Calculated properties

## Sn (No. 225)
PBEsol+D3(BJ) results
remark: doubtful: it includes the strain energy of another functional's geometry
ΔE vs. the cubic diamond phase: -82.47 meV per atom